First-principles data

[DFT-PBEsol] Zn2Cd2Se3Te [R3m]: bulk modulus B = 54 GPa
[DFT-HSE06] Ti3W3Ge2Si [P-62m]: bulk modulus B = 204 GPa
[SOGGA11] SbRuO3 [R3c]: bulk modulus B = 169 GPa
[MACE-MPA-0 (machine-learned potential)] CrV2Ti [P4/mmm] (remark: doubtful: the cell is unstable against strain in DFT): bulk modulus B = 140 GPa
[DFT-PBEsol] ordered In0.8Al0.2P [I-4m2]: bulk modulus B = 71 GPa
[DFT-HSE06] AgSrGe3 [I4mm]: bulk modulus B = 62 GPa
[DFT-PBEsol] RuRh2 [Immm]: bulk modulus B = 314 GPa
[SevenNet-0+D3(BJ) (machine-learned potential)] Mo2O2BrCl7 [P1]: bulk modulus B = 34 GPa